Computed values

Compound	Space group	System	Functional	Remark	Density of states within about 0.4 eV of the Fermi level [states/eV per atom]
tetragonal Zr₂GeAsTe₂	P4̄m2	-	DFT-LDA	-	0.364
monoclinic In₅NP₃Sb	Cm	-	optB88-vdW	-	0.089
trigonal Al₆IrSi₂	P31m	neutral aluminum vacancy (VAl) (4-fold site), 27-atom cell	HISS+SOC	-	0.231
triclinic ordered In₀.₂₅Ga₁.₂₅Al₀.₅NP	P1	-	DFT-LDA	-	0.065
monoclinic Zr₆HfN₇	C2/m	-	hybrid DFT (HSE06)	-	0.269
orthorhombic Mo₆W₅Ta	Immm	neutral molybdenum vacancy (VMo) (next to 2 Ta and 6 W), 24-atom cell	rev-vdW-DF2	-	0.535
orthorhombic ordered AgSn₀.₅Ge₀.₅Te₂	Fmm2	neutral silver-on-germanium antisite defect (AgGe), 32-atom cell	HSE12s	-	0.217
C14 Cr₂Ti	-	palladium substituting for chromium (PdCr) (6-fold site), 1 in 24	hybrid DFT (HSE06)	-	0.467
orthorhombic Ga₃AgAu₄Sr₂	C222	neutral silver-on-gallium antisite defect (AgGa) (4-fold site), 30-atom cell	HSE03	-	0.361
tetragonal Nb₅S₄	I4/m	-	rMS-RPBEl	-	0.483
trigonal IrLa₂	P3̄m1	neutral native lanthanum interstitial (Laᵢ), 27-atom cell	hybrid DFT (HSE06)	-	0.736
tetragonal ordered LaIr₂As₀.₅P₁.₅	P4̄m2	-	vdW-DF	-	0.486
orthorhombic In₄IrLa	Pmma	neutral lanthanum vacancy (VLa), 24-atom cell	DFT (PBEsol)	doubtful: the average over energy may be far from the value at the Fermi level itself, and can even change the other way	0.316
tetragonal PdPt₂Y	P4/mmm	-	hybrid DFT (HSE06)	-	0.449
orthorhombic ZnLaSi	F222	-	hybrid DFT (HSE06)	-	0.444
tetragonal AlAu₂	I4₁/amd	neutral interstitial hydrogen atom (Hᵢ), 30-atom cell	MS-B86bl	-	0.285